Calculated properties

Q: What does r2SCAN on r2SCAN+rVV10 geometries give for one NH3 molecule in a-GeSe2 (at the bottleneck in one periodic cell, closest contact 2.40 Å between H of the gas and Se of the glass, opening centred 2 Å from the nearest atom of the undisturbed structure) (remark: not checked against measurements; a learned potential made the glass; a lower path may be missing; the top is approximate, as no saddle converged)?
A: The barrier to permeation (highest point of the easiest path through the glass, relative to the free gas) is 0.53 eV.